DFT results

When HgMnCu$_{4}$Ge$_{2}$Te$_{8}$ [#38] is calculated with GAM, the density of states N(E) averaged over approximately E$_{F}$ ± 0.4 eV is 0.137 states/eV per atom, the DOS spin polarization near E$_{F}$ is -1.70 % and the maximum local spin moment is 4.343 μ_B.

We ran PBEsol on Ni$_{4}$CoRuTa$_{2}$ [#65] and found that its density of states N(E) averaged over approximately E$_{F}$ ± 0.4 eV is 0.656 states/eV per atom, its Hill-averaged shear modulus G$_{H}$ is 126.4 GPa, its modulus of elasticity (Hill average) is 326.3 GPa, its highest Gamma-point phonon wavenumber of the calculated cell is 276.1 cm-1, its mixing enthalpy with respect to Cmmm Ta$_{2}$RuCo$_{5}$ and Cmmm Ta$_{2}$RuNi$_{5}$ is -12.58 meV/atom and its ν$_{VRH}$ is 0.290.

When substitutional B on the C site (site 2 of 3) in TiTa$_{4}$C$_{5}$ [#166] (1 of 20 replaced) is calculated with r2SCAN+SOC, the density of states N(E) averaged over approximately E$_{F}$ ± 0.4 eV is 0.296 states/eV per atom.

We ran vdW-DF3-opt2 on a neutral Sc vacancy in ScZrSi [P4/nmm] (24-atom cell) and found that its density of states N(E) averaged over approximately E$_{F}$ ± 0.4 eV is 0.855 states/eV per atom.

When Si substituting for Ge (9-fold site) in Pd3Ni4Ge4 [Imm2] (1 in 12) is calculated with r2SCAN+SOC, the density of states N(E) averaged over approximately E$_{F}$ ± 0.4 eV is 0.399 states/eV per atom.

We ran rMS-RPBEl on A15 PtMo$_{3}$ and found that its density of states N(E) averaged over approximately E$_{F}$ ± 0.4 eV is 1.005 states/eV per atom.

When a neutral Zr-site vacancy (13-fold site) in Sn$_{2}$AuZr$_{6}$ [#157] (cell size N$_{atoms}$ = 27) is calculated with r2SCAN+SOC, the density of states N(E) averaged over approximately E$_{F}$ ± 0.4 eV is 0.989 states/eV per atom.

When a neutral Ag-on-Al antisite in Ag2AlTe3 [Cc] (36-atom cell) is calculated with r²SCAN, the density of states N(E) averaged over approximately E$_{F}$ ± 0.4 eV is 0.506 states/eV per atom.

We ran r2SCAN-L on AgPd$_{9}$Pt$_{2}$ [#123] and found that its density of states N(E) averaged over approximately E$_{F}$ ± 0.4 eV is 1.539 states/eV per atom.

We ran WC on Sr$_{2}$Si$_{2}$S$_{3}$O$_{3}$ [#69] and found that its density of states N(E) averaged over approximately E$_{F}$ ± 0.4 eV is 0.198 states/eV per atom.

We ran r²SCAN on substitutional Ge on the Sb site in Pd$_{2}$ZrSb [#194] (1 of 8 replaced) and found that its density of states N(E) averaged over approximately E$_{F}$ ± 0.4 eV is 0.510 states/eV per atom.

When Ba$_{5}$As$_{2}$ [#15] is calculated with HSE06, the density of states N(E) averaged over approximately E$_{F}$ ± 0.4 eV is 0.709 states/eV per atom.

We ran vdW-DF3-opt2 on Hf substituting for Ti (site 1 of 2) in Ti2VMoC4 [R3m] (1 in 8) (remark: doubtful: the cells may differ in a second way, such as a distortion that only some of them made, so their differences needn't come from the stated change) and found that its density of states N(E) averaged over approximately E$_{F}$ ± 0.4 eV is 0.371 states/eV per atom.

When Fe substituting for Co (11-fold site) in CaCo6As4 [P-6m2] (1 in 18) is calculated with r2SCAN+rVV10, the density of states N(E) averaged over approximately E$_{F}$ ± 0.4 eV is 0.519 states/eV per atom, the DOS spin polarization near E$_{F}$ is -5.32 %, the total spin moment m$_{s}$ of the cell is 17.13 μ_B and the maximum local spin moment is 2.606 μ_B.

We ran r2SCAN+D3(BJ)-ATM+SOC on Ga$_{3}$Al$_{3}$As$_{2}$Sb$_{4}$ [#21] and found that its density of states N(E) averaged over approximately E$_{F}$ ± 0.4 eV is 0.341 states/eV per atom.

We ran r2SCAN+D3(BJ) on Sb7As [Fmm2] (remark: doubtful) and found that its density of states N(E) averaged over approximately E$_{F}$ ± 0.4 eV is 0.146 states/eV per atom.